Simulation summary

a regular Si atom (as a self-trapping site) near the interface of La-doped HfO2/SiO2 on Si(001) (0.6 Å into the amorphous HfO2 from interface 2, the first interface of SiO2 with HfO2, at a site bonded to 4 O) was studied in HISS (remark: one site in one model; shallow levels aren't counted), where its stable charge state throughout the Si band gap equals 0.00 e. Within HSE06, a near-interface oxygen interstitial in SiO₂/Si(001) model 2 (1.5 Å into the Si from interface 1, bonded to 2 Si at charge 0) (remark: one site in one model; shallow levels aren't counted) is found to have a stable charge state throughout the Si band gap of 0.00 e.